monoclinic HfO₆Ti₂ in C2/m | r²SCAN+rVV10 | ρ: 6.00 g/cm³ | E_hull (compound itself excluded from the hull): 67 meV per atom | cohesive energy per atom: 7.21 eV/atom
orthorhombic MgO₂Zn in Pnma | r2SCAN meta-GGA | ρ: 4.90 g/cm³ | E_hull (compound itself excluded from the hull): 216 meV per atom | cohesive energy per atom: 4.30 eV/atom
orthorhombic H₂Ti₃ in Immm | r2SCAN meta-GGA | ρ: 4.23 g/cm³ | E_hull (compound itself excluded from the hull): 56 meV per atom | cohesive energy per atom: 4.02 eV/atom | DOS at the Fermi level: 0.77 per eV per atom
clausthalite (PbSe) | r2SCAN meta-GGA | ρ: 8.06 g/cm³ | E_hull (compound itself excluded from the hull): -370 meV per atom | cohesive energy per atom: 3.35 eV/atom [experiment: density 8.15 g/cm³ (cubic), cohesive energy 523 kJ/mol, or 2.71 eV per atom (heats of formation)]
monoclinic Ca₄Fe₉O₁₇ in C2 | r2SCAN meta-GGA | ρ: 4.45 g/cm³ | E_hull (compound itself excluded from the hull): 15 meV per atom | cohesive energy per atom: 5.39 eV/atom | DOS at the Fermi level: 0.18 per eV per atom
rhombohedral Co₃Ga₂Ge₂ in R3̄m | r²SCAN+rVV10 | ρ: 8.69 g/cm³ | E_hull (compound itself excluded from the hull): 36 meV per atom | cohesive energy per atom: 4.30 eV/atom | DOS at the Fermi level: 0.21 per eV per atom
TmFe3Si2 in P6/mmm | r2SCAN meta-GGA | ρ: 7.76 g/cm³ | E_hull (compound itself excluded from the hull): 4 meV per atom | DOS at the Fermi level: 0.19 per eV per atom
CaMo5O8 in P21/c | r2SCAN meta-GGA | ρ: 6.70 g/cm³ | E_hull (compound itself excluded from the hull): -53 meV per atom | cohesive energy per atom: 5.92 eV/atom